Computed values

Calculations on the reaction Ru(dmbd)(CO)3 → RuC9H10O3(NH2)* (in which the surface's Si-N bond parts, with what it took from the surface in brackets; Ru(dmbd)(CO)3 = tricarbonyl(2,3-dimethylbutadiene)ruthenium) at a full inhibitor layer of acetylacetone (enol) (bound by Hacac + NH2* → C5H7O2* + NH3; 3.4 per nm²) on a-Si3N4 slab terminated by NH2 (4.3 nm⁻²) and NH (4.3 nm⁻²) (10 Pa gas pressure, 1.16 nm² cell) with transition-state theory on optB88-vdW//r²SCAN+rVV10 (remark: not checked against measurements; from a constrained structure, not a true saddle; its edge-sharing tetrahedra may be unusually reactive; one patch of a glass that a learned potential made; other bonds change too; the slab has a lower form; with estimated vibrations) yield a log10 of the first-order rate constant for reaction of the adsorbed species, in s⁻¹, at 250 °C of -28.6.